Computed values

compound & symmetry & case & method & remark & result \\
\hline
orthorhombic Al$_{5}$N$_{2}$AsSb$_{2}$ & Imm2 & - & DFT-PBEsol & - & density of states within about 0.4 eV of the Fermi level 0.218 states/eV per atom \\
hexagonal Y$_{2}$PtSi$_{3}$ & P6/mmm & substitutional Ti impurity at the Y site (next to 12 Si), 1 in 8 & BEEF-vdW & - & density of states within about 0.4 eV of the Fermi level 0.365 states/eV per atom \\
tetragonal VTa$_{2}$NbC$_{4}$ & I$\bar{4}$m2 & neutral Nb vacancy defect, 32-atom cell & DFT-r2SCAN & - & density of states within about 0.4 eV of the Fermi level 0.348 states/eV per atom \\
monoclinic Fe$_{5}$Ga & C2/m & - & N12 & - & density of states within about 0.4 eV of the Fermi level 0.885 states/eV per atom; spin polarisation near the Fermi level -26.50 %; largest spin moment on one atom 2.406 μB \\
monoclinic V$_{3}$Si & C2 & substitutional Ga impurity at the Si site, 1 in 8 & HSEsol & doubtful: the cell isn't fully relaxed & density of states within about 0.4 eV of the Fermi level 0.474 states/eV per atom \\
trigonal Ir$_{5}$Co$_{9}$ & P3m1 & substitutional Au impurity at the Ir site (site 3 of 5), 20% Au & optB88-vdW & - & density of states within about 0.4 eV of the Fermi level 1.222 states/eV per atom; spin polarisation near the Fermi level -14.81 %; net spin moment of the cell 14.43 μB; largest spin moment on one atom 1.626 μB \\
hexagonal HfPdGa & P$\bar{6}$2c & - & DFT-HSE06 & - & density of states within about 0.4 eV of the Fermi level 0.260 states/eV per atom \\
orthorhombic Zr$_{2}$Pd$_{3}$PtSi$_{4}$ & C222 & - & DFT-PBEsol & - & density of states within about 0.4 eV of the Fermi level 0.525 states/eV per atom; energy of mixing from ZrPt2Si2 and ZrPd2Si2 in the I4/mmm structure -6.914 meV/atom \\
Sr3BiS4 & I4/mmm & - & WC & - & density of states within about 0.4 eV of the Fermi level 0.160 states/eV per atom \\
monoclinic PtPdIn & C2/m & neutral Pt vacancy defect (next to 4 In, 6 Pd and 2 Pt), 36-atom cell & DFT-HSE06 & - & density of states within about 0.4 eV of the Fermi level 0.249 states/eV per atom \\
zircon-type YbVO$_{4}$ & - & - & DFT-PBEsol & - & density of states within about 0.4 eV of the Fermi level 1.351 states/eV per atom; spin polarisation near the Fermi level -85.52 %; largest spin moment on one atom 0.836 μB \\
hexagonal ZrNb$_{5}$N$_{6}$ & P$\bar{6}$m2 & substitutional C impurity at the N site (site 1 of 3), 1 in 24 & GAM & - & density of states within about 0.4 eV of the Fermi level 0.268 states/eV per atom \\
monoclinic Ca$_{3}$Ni$_{7}$Zn$_{2}$ & C2/m & substitutional In impurity at the Zn site, 1 in 6 & DFT-HSE06 & - & density of states within about 0.4 eV of the Fermi level 0.437 states/eV per atom \\
tetragonal Bi$_{2}$O$_{2}$Te & I4/mmm & - & DFT-PBEsol & - & density of states within about 0.4 eV of the Fermi level 0.073 states/eV per atom \\
trigonal LaRh$_{2}$P$_{2}$ & P3$_{2}$21 & neutral P antisite on the Rh site (site 2 of 2), 30-atom cell & HISS & - & density of states within about 0.4 eV of the Fermi level 0.382 states/eV per atom \\
tetragonal MnCoPd$_{3}$Ni$_{3}$ & P4mm & substitutional Zn impurity at the Ni site (next to 2 Co, 2 Mn, 6 Ni and 2 Pd), 1 in 12 & DFT (LDA) & - & density of states within about 0.4 eV of the Fermi level 1.226 states/eV per atom; spin polarisation near the Fermi level -45.43 %; net spin moment of the cell 31.17 μB; largest spin moment on one atom 3.373 μB \\
ZnNbF6 & R-3 & neutral Nb vacancy, 32-atom cell & SOGGA & - & density of states within about 0.4 eV of the Fermi level 0.780 states/eV per atom \\
tetragonal Mo$_{5}$B$_{2}$P & I4/mcm & substitutional Ta impurity at the Mo site (site 3 of 3), 5% Ta & r²SCAN+SOC & - & density of states within about 0.4 eV of the Fermi level 0.598 states/eV per atom \\
fluorite-type PtSn$_{2}$ & - & substitutional Au impurity at the Pt site, 1 in 8 & BEEF-vdW & - & density of states within about 0.4 eV of the Fermi level 0.428 states/eV per atom \\
monoclinic ordered TaWS$_{3.5}$Se$_{0.5}$ & Cm & substitutional Sb impurity at the S site (site 7 of 7), 1 in 21 & HSE06+D3(BJ) & - & density of states within about 0.4 eV of the Fermi level 0.226 states/eV per atom \\
trigonal TaSn$_{2}$S$_{4}$Se$_{2}$ & P$\bar{3}$m1 & substitutional Pb impurity at the Sn site, 1 in 8 & MS-B86bl & - & density of states within about 0.4 eV of the Fermi level 0.273 states/eV per atom \\
Mg15Si & P-6m2 & neutral Mg vacancy (site 4 of 5), 48-atom cell & OFR2 & - & density of states within about 0.4 eV of the Fermi level 0.397 states/eV per atom \\
monoclinic NbW$_{3}$S$_{3}$Se$_{5}$ & Cm & neutral Se vacancy defect (site 5 of 5), 24-atom cell & GFN1-xTB (tight binding) & - & density of states within about 0.4 eV of the Fermi level 0.200 states/eV per atom \\
Mo3PtSe4Te4 & R3m & - & DFT-HSE06 & - & density of states within about 0.4 eV of the Fermi level 0.189 states/eV per atom \\
Yb3Pd4 & R-3 & Ta substituting for Yb, 1 in 12 & DFT-PBEsol & - & density of states within about 0.4 eV of the Fermi level 6.108 states/eV per atom \\
tetragonal TiTa$_{3}$Co$_{8}$ & P$\bar{4}$m2 & substitutional Zr impurity at the Ta site (next to 12 Co and 4 Ta), 1 in 6 & r²SCAN+rVV10 & - & density of states within about 0.4 eV of the Fermi level 1.087 states/eV per atom; spin polarisation near the Fermi level -0.24 %; net spin moment of the cell 21.07 μB; largest spin moment on one atom 1.480 μB \\
cubic Ba$_{2}$ScZrO$_{6}$ & Fm$\bar{3}$m & substitutional Hf impurity at the Zr site, 1 in 4 & DFT-HSE06 & - & density of states within about 0.4 eV of the Fermi level 0.537 states/eV per atom \\
tetragonal NbMoCr$_{2}$N$_{2}$ & P4mm & neutral N vacancy defect (next to 1 Cr, 4 Mo and 1 Nb), 24-atom cell & DFT-PBEsol & - & density of states within about 0.4 eV of the Fermi level 0.497 states/eV per atom \\
orthorhombic Ti$_{3}$Rh$_{2}$NiGaAl$_{2}$ & Amm2 & neutral Ni antisite on the Ti site (site 2 of 2), 27-atom cell & SOGGA11 & - & density of states within about 0.4 eV of the Fermi level 0.645 states/eV per atom \\
monoclinic In$_{3}$Ga$_{3}$P$_{2}$Sb$_{4}$ & Cm & neutral P vacancy defect (site 1 of 2), 36-atom cell & DFT-r2SCAN & - & density of states within about 0.4 eV of the Fermi level 0.222 states/eV per atom \\
orthorhombic Zr$_{2}$Zn$_{3}$Sn$_{3}$ & Pmmm & - & DFT-PBEsol & - & density of states within about 0.4 eV of the Fermi level 0.464 states/eV per atom \\
trigonal ordered Sn$_{0.5}$Si$_{1.5}$GeC & P3m1 & neutral Ge antisite on the Si site (site 1 of 6), 48-atom cell & DFT-PBEsol & - & density of states within about 0.4 eV of the Fermi level 0.145 states/eV per atom \\